| Crystal | Symmetry | Case | Method | Remark | Result |
|---|---|---|---|---|---|
| Cd2Cu9Ca | - | slab cut parallel to the (100) plane, roughly 8 Å in thickness, outermost Cd sites occupied by Hg | HSE | - | density of states within about 0.2 eV of the Fermi level 0.297 states/eV per atom |
| Sc3MnAl3Si2 | P-62m | (10-10) surface, 22.8 Å film | HSE | not the ground state | density of states within about 0.2 eV of the Fermi level 0.371 states/eV per atom; spin polarisation near the Fermi level -24.82 %; largest spin moment on one atom 3.521 μB |
| Ni2Si (dinickel silicide) | P4/nmm | (100)-oriented surface, 5.1 Å thin film | HSE03 | - | density of states within about 0.2 eV of the Fermi level 0.235 states/eV per atom |
| Ga6NiLa2 (110) | Fm-3m | 9.4 Å thin film | HSE | - | density of states within about 0.2 eV of the Fermi level 0.316 states/eV per atom |
| Sc3P2 (010) | Pnma | 3.7 Å thin film | WC | - | density of states within about 0.2 eV of the Fermi level 1.710 states/eV per atom |
| WCo2Si2 | I4/mmm | - | r²SCAN | - | density of states within about 0.2 eV of the Fermi level 0.663 states/eV per atom |
| MoTa | - | slab cut parallel to the (001) plane, ~11 Å slab cut parallel to {110} of the cubic parent structure, with Ti occupying the outermost Ta sites | HLE17 | - | density of states within about 0.2 eV of the Fermi level 1.112 states/eV per atom |
| Mg6Pd5Sn | Immm | (010) surface, 10.0 Å film | GGA-PBEsol | - | density of states within about 0.2 eV of the Fermi level 0.364 states/eV per atom |
| IrPt2 | P-3m1 | (10-10) surface, 7.2 Å film | MS0 | doubtful | density of states within about 0.2 eV of the Fermi level 1.374 states/eV per atom |
| Nb2Te3 | P21/m | - | r2SCAN+SOC | - | density of states within about 0.2 eV of the Fermi level 0.457 states/eV per atom |
| Sn2InAg3 (010) | Cmcm | 4.3 Å thin film | HSE | - | density of states within about 0.2 eV of the Fermi level 0.362 states/eV per atom |
| Co5GeSi4 | P4/m | - | r2SCAN+rVV10 | - | density of states within about 0.2 eV of the Fermi level 0.620 states/eV per atom |
| Ti2HfO | Cmmm | - | r2SCAN+D3(BJ) | - | density of states within about 0.2 eV of the Fermi level 0.456 states/eV per atom; mean Fermi velocity 3.746 10⁵ m/s |
| Al3Cu8 (100) | C2/m | 11.9 Å thin film | HSE | - | density of states within about 0.2 eV of the Fermi level 0.301 states/eV per atom |
| InAu2Gd (110) | Fm-3m | 9.8 Å thin film | HSE | - | density of states within about 0.2 eV of the Fermi level 0.477 states/eV per atom; spin polarisation near the Fermi level 1.34 %; largest spin moment on one atom 7.144 μB |
| Cs2TaBr6 | Fm-3m | (110) surface, 7.5 Å film | SOGGA | - | density of states within about 0.2 eV of the Fermi level 1.289 states/eV per atom |
| AlIn8 | - | slab cut parallel to the (100) plane, roughly 10 Å in thickness, outermost In sites occupied by Cd | WC | - | density of states within about 0.2 eV of the Fermi level 0.382 states/eV per atom |
| Ta2Nb | I4/mmm | (100) surface, 6.6 Å film | vdW-DF-cx | - | density of states within about 0.2 eV of the Fermi level 1.296 states/eV per atom |
| Ti4Ru | R-3m | (11-20) surface, 6.6 Å film | r2SCAN+SOC | - | density of states within about 0.2 eV of the Fermi level 1.396 states/eV per atom |
| SrRhPdP2 | I-4m2 | - | GGA-PBEsol | - | density of states within about 0.2 eV of the Fermi level 0.629 states/eV per atom; shear modulus (Hill average) 31.78 GPa; Young's modulus (Hill average) 87.80 GPa; elastic constant C11 187.6 GPa; elastic constant C12 70.09 GPa; elastic constant C13 96.93 GPa |
| NiPdF2 (11-20) | R-3m | 4.3 Å thin film | GGA-PBEsol | doubtful | density of states within about 0.2 eV of the Fermi level 0.884 states/eV per atom; spin polarisation near the Fermi level -83.18 % |
| La2Mg2Sb2N (001) | I4/mmm | 8.0 Å thin film | vdW-DF3-opt2 | - | density of states within about 0.2 eV of the Fermi level 0.425 states/eV per atom |
| Cu2LaMg (10-10) | P63/mmc | 7.9 Å thin film | TASK | doubtful | density of states within about 0.2 eV of the Fermi level 0.636 states/eV per atom |
| Cu4RuY5 (101) | P4/mmm | 10.0 Å thin film | BEEF-vdW | doubtful | density of states within about 0.2 eV of the Fermi level 0.837 states/eV per atom |